First-principles data

formula; space group; system; functional; result
F; Fmmm; at 4 GPa; TASK; mean electron mass 1.68 m_e
thortveitite-type In2Si2O7; -; ε_biax = -4.5% in the (010) plane; DD-RSH-CAM; theoretical band gap 6.63 eV
monoclinic Cd4Zn2S3Te3; Cm, #8; ε_biax = +0.5% in the (001) plane; HSE06 hybrid DFT; "lattice constant a 22.89 Å; lattice constant b 4.276 Å; lattice constant c 6.899 Å; density 5.210 g/cm³; mean distance to the nearest neighbour 2.548 Å; shortest distance from S to its first shell of neighbours 2.435 Å"
Zr3W3Ir2; Pmm2; -; PET-MAD-S 1.6 (machine-learned potential); bulk modulus 190 GPa